Computed values

When a complex of a Fe atom occupying a Ga lattice site and a N self-interstitial in α-gallium nitride (charge 0, spin 2, about Cs symmetry, nucleus: Ga with 4 N at 1.92 to 1.93 Å, 3.34 Å from the atom with the most spin, mean of 2 alike) is calculated with PBEsol on HSE06 geometries, the quadrupole coupling eQVzz/h of ⁶⁹Ga is 17.6 MHz and the net spin on the atom (in its Voronoi cell) is 0.013 electrons.